{"formula": "tetragonal intermetallic PaPt₅Al", "sg": "P4/mmm", "xc": "r2SCAN", "volume [Å³/atom]": 17.2}
{"formula": "tetragonal intermetallic WIr₈Pb", "sg": "I4/mmm", "xc": "r2SCAN", "bulk modulus [GPa]": 124}
{"formula": "cubic Ag₂(AsF₆)F", "sg": "Fd-3m", "xc": "r²SCAN+rVV10", "density [g/cm³]": 5.24, "energy above competing phases [meV/atom]": 17, "cohesive energy [eV/atom]": 3.46}
{"formula": "rhombohedral PbBO₃", "sg": "R-3", "xc": "HSE06", "calculated band gap [eV]": 2.57}
{"formula": "Ti2Ir2PtZn", "sg": "Cmmm", "case": "(100) surface", "xc": "r2SCAN", "surface energy [J/m2]": 1.90}
{"formula": "triclinic Bi₃GaTa₁₁NbO₃₆", "sg": "P1", "xc": "r²SCANh", "net moment [μB/atom]": 0.00}
{"formula": "monoclinic HfNbS₄ (hafnium niobium sulfide)", "sg": "P2/m", "case": "(001) slab", "xc": "r²SCAN+rVV10", "surface energy [J/m2]": 0.19}
{"formula": "Mg13Hg4Al12", "sg": "I-43m", "xc": "r2SCAN", "volume [Å³/atom]": 19.9}
{"formula": "Cs3CaSn2Br9", "sg": "Ima2", "case": "(100) surface, another cut", "xc": "r²SCAN+rVV10", "surface energy [J/m2]": 0.20}
{"formula": "Ti2Pt2AlSb", "sg": "P-4m2", "xc": "r2SCAN", "bulk modulus [GPa]": 153}
{"formula": "cubic Zn₄Al₆S₁₃ (zinc aluminum sulfide)", "sg": "I-43m", "xc": "r2SCAN", "net moment [μB/atom]": 0.00}
{"formula": "monoclinic Cs₂Na₁₀Pt₁₃Cu₆Au₄", "sg": "C2/m", "xc": "r2SCAN", "net moment [μB/atom]": 0.00}